ordered InTe$_{0.5}$Se$_{0.5}$ (P-6m2, hexagonal) | HSE06, with r2SCAN's spin-orbit correction | calculated band-gap energy (E$_g$) in the PV cell 0.61 eV